According to r²SCAN, the (10-10) facet of Rb2AuCl (rubidium gold chloride) in #166 (thickness t = 6.8 Å) has a computed E_g of 1.47 eV. At the HSE06 level, the (010) surface of Hg2Zn2S3Se in Cm (8.0 Å film) shows a computed E_g of 2.37 eV. According to LDA, Ag6Ni2RhAu3 intermetallic in #65 has a computed E_g of 0.00 eV. According to HSEsol, LaY3Ru4Pb4Si4 in #8 has a computed E_g of 0.00 eV. According to HSE06, the (110) facet of Sc4O (scandium oxide) in #64 (thickness t = 11.2 Å) has a computed E_g of 0.00 eV. At the TM level, Fe6SiGe in #123 shows a computed E_g of 0.00 eV. At the PBEsol level, the (100) surface of RhPt5 in Cmmm (5.8 Å film) shows a computed E_g of 0.00 eV. At the r²SCAN level, the (010) facet of CdZn2Te3 (cadmium zinc telluride) in #44 (thickness t = 19.7 Å) shows a computed E_g of 1.75 eV. At the HSE06 level, the (100) facet of RuCo2CuAl4 intermetallic in #139 (thickness t = 5.9 Å) shows a computed E_g of 0.00 eV. At the HSE06 level, Au5In2Sb2 in P-3m1 shows a computed E_g of 0.00 eV. According to PBEsol, Ti5Au2Al intermetallic in #139 has a computed E_g of 0.00 eV. At the PBEsol+DMFT level, RbCuMnS2 (rubidium copper manganese sulfide) in #119 shows a computed E_g of 1.91 eV. At the LAK level, Nb5WGa2 intermetallic in #115 shows a computed E_g of 0.00 eV. According to HSE06, the (010) surface of SrCuMnSe3 in P21/m (3.9 Å film) (remark: doubtful) has a computed E_g of 0.21 eV. According to HSE06, Cs2CeCl6 (cesium cerium chloride) in #164 has a computed E_g of 3.38 eV. At the HSE12s level, PbCO2Cl in #12 shows a computed E_g of 4.63 eV. At the MGGAC level, the (11-20) surface of InGaAlAs3 in P3m1 (6.2 Å film) shows a computed E_g of 0.99 eV. According to HSE12s, SrRh2As2 in P21/c has a computed E_g of 0.00 eV. According to HISS, the (001) facet of Ta11Ru intermetallic in #71 (thickness t = 20.6 Å) has a computed E_g of 0.00 eV. According to HSE06, Cs2GaH4Cl in #123 has a computed E_g of 1.56 eV. At the r2SCAN-L level, a (010) film of Ca2Ga3Al (about 9 Å thick (on the ordered crystal's own axes), with In for the outermost Al) shows a computed E_g of 0.00 eV. According to HSE06, the (110) facet of Fe3RhCo2 intermetallic in #123 (thickness t = 6.0 Å) has a computed E_g of 0.00 eV. At the r²SCAN level, the (110) facet of NbV2Mo intermetallic in #123 (thickness t = 8.7 Å) shows a computed E_g of 0.00 eV. At the HSE06 level, the (110) facet of MgSc3Ru2 intermetallic in #123 (thickness t = 4.5 Å) shows a computed E_g of 0.00 eV.